{"compound": "(010)-oriented orthorhombic RuIrO₄ surface", "space_group": "Cmmm, orthorhombic", "method": "RPBE", "adsorption energy of OH by RPBE [eV]": 0.15, "adsorption energy of OOH by RPBE [eV]": 3.09, "adsorption energy of OH less that of OOH by RPBE [eV]": -2.936}
{"compound": "Hf3AsN", "space_group": "Cmcm", "system": "(130) surface, slab: large", "method": "RPBE", "adsorption energy of OH by RPBE [eV]": -1.69}
{"compound": "orthorhombic LuAu₃", "space_group": "Pmmn, orthorhombic", "method": "RPBE", "remark": "−1.04 eV on another face", "adsorption energy of OH by RPBE [eV]": -0.53}
{"compound": "Ir3S8", "space_group": "R-3", "system": "(10-11) surface, slab: large", "method": "RPBE", "adsorption energy of OH by RPBE [eV]": 0.34, "adsorption energy of OOH by RPBE [eV]": 3.57, "adsorption energy of OH less that of OOH by RPBE [eV]": -3.228}
{"compound": "(001)-oriented tetragonal Ta₅GaB₂ surface", "space_group": "I4/mcm, tetragonal", "method": "RPBE", "adsorption energy of OH by RPBE [eV]": -2.033}
{"compound": "(110)-oriented cubic TiCoRuGa surface", "space_group": "F-43m, cubic", "method": "RPBE", "adsorption energy of OH by RPBE [eV]": -0.81, "adsorption energy of Cl by RPBE [eV]": -1.65, "adsorption energy of Cl less that of OH by RPBE [eV]": -0.836}
{"compound": "hexagonal ordered Hf₀.₂₅Zr₀.₇₅", "space_group": "P6/mmm, hexagonal", "system": "slab: large", "method": "RPBE", "remark": "−2.15 eV on another face", "adsorption energy of OH by RPBE [eV]": -1.909}
{"compound": "(110)-oriented tetragonal Ag₄In₃ surface", "space_group": "I4/mmm, tetragonal", "method": "RPBE", "remark": "relaxed again to a volume 9% larger than its try's", "adsorption energy of OH by RPBE [eV]": 0.36}
{"compound": "Ba7Bi3O2", "space_group": "I4/mmm", "system": "(001) surface", "method": "RPBE", "adsorption energy of OH by RPBE [eV]": -2.22}
{"compound": "(2-1-11)-oriented trigonal Mg₇In₂ surface", "space_group": "P-31m, trigonal", "method": "RPBE", "adsorption energy of OH by RPBE [eV]": -1.52, "adsorption energy of Cl by RPBE [eV]": -1.70, "adsorption energy of Cl less that of OH by RPBE [eV]": -0.181}
{"compound": "(001)-oriented stannite copper zinc tin selenide surface", "method": "RPBE", "remark": "relaxed again to a volume 9% larger than its try's", "adsorption energy of OH by RPBE [eV]": 1.52, "adsorption energy of OOH by RPBE [eV]": 4.50, "adsorption energy of OH less that of OOH by RPBE [eV]": -2.974}
{"compound": "(100)-oriented monoclinic AgRhTe₄ surface", "space_group": "P2/m, monoclinic", "method": "RPBE", "adsorption energy of OH by RPBE [eV]": 0.61, "adsorption energy of OOH by RPBE [eV]": 3.91, "adsorption energy of OH less that of OOH by RPBE [eV]": -3.299}
{"compound": "(0001)-oriented mitrofanovite Pt₃Te₄ surface", "method": "RPBE", "adsorption energy of OH by RPBE [eV]": 1.01, "adsorption energy of OOH by RPBE [eV]": 4.30, "adsorption energy of OH less that of OOH by RPBE [eV]": -3.295}
{"compound": "(001)-oriented tetragonal NbAu₃ surface", "space_group": "P4/mmm, tetragonal", "method": "RPBE", "adsorption energy of OH by RPBE [eV]": 0.68, "adsorption energy of OOH by RPBE [eV]": 3.95, "adsorption energy of OH less that of OOH by RPBE [eV]": -3.269}
{"compound": "Na3SnSb3", "space_group": "Cm", "method": "RPBE", "remark": "−0.63 eV on another face", "adsorption energy of OH by RPBE [eV]": -0.90}
{"compound": "BiPtTe", "space_group": "P213", "system": "(100) surface", "method": "RPBE", "adsorption energy of OH by RPBE [eV]": 0.75, "adsorption energy of OOH by RPBE [eV]": 4.06, "adsorption energy of OH less that of OOH by RPBE [eV]": -3.311}
{"compound": "In2Sn5Bi2", "space_group": "C2/m", "system": "(100) surface", "method": "RPBE", "remark": "relaxed again to an a axis 22% longer than its try's", "adsorption energy of OH by RPBE [eV]": 0.43}
{"compound": "(0001)-oriented trigonal K₂Ba₂Pt surface", "space_group": "P-3m1, trigonal", "system": "slab: large", "method": "RPBE", "remark": "relaxed again to a volume 9% larger than its try's", "adsorption energy of OH by RPBE [eV]": -1.49, "adsorption energy of OOH by RPBE [eV]": 1.94, "adsorption energy of OH less that of OOH by RPBE [eV]": -3.433}
{"compound": "(210)-oriented orthorhombic HfGe surface", "space_group": "Pnma, orthorhombic", "system": "slab: large", "method": "RPBE", "adsorption energy of OH by RPBE [eV]": -1.08}
{"compound": "(001)-oriented orthorhombic Ti₂Pd₂Pt surface", "space_group": "Cmcm, orthorhombic", "system": "slab: large", "method": "RPBE", "adsorption energy of OH by RPBE [eV]": -1.62}
{"compound": "In3Te2", "space_group": "P-3m1", "system": "(0001) surface, slab: large", "method": "RPBE", "adsorption energy of OH by RPBE [eV]": -0.14}
{"compound": "(101)-oriented orthorhombic Cu₂SnTe₃ surface", "space_group": "Imm2, orthorhombic", "method": "RPBE", "remark": "relaxed again to a volume 9% larger than its try's", "adsorption energy of OH by RPBE [eV]": 0.32, "adsorption energy of OOH by RPBE [eV]": 3.73, "adsorption energy of OH less that of OOH by RPBE [eV]": -3.411}
{"compound": "tetragonal Mg₆In₂N", "space_group": "P4/mmm, tetragonal", "method": "RPBE", "adsorption energy of OH by RPBE [eV]": -1.49, "adsorption energy of Cl by RPBE [eV]": -1.97, "adsorption energy of Cl less that of OH by RPBE [eV]": -0.487}
{"compound": "(0001)-oriented hexagonal SnTaS₂ surface", "space_group": "P6₃/mmc, hexagonal", "method": "RPBE", "adsorption energy of OH by RPBE [eV]": 0.20}